Calculated properties

compound  functional  interface energy [J/m²]
ScGa2 on CdZnTe2(001)  r2SCAN  0.09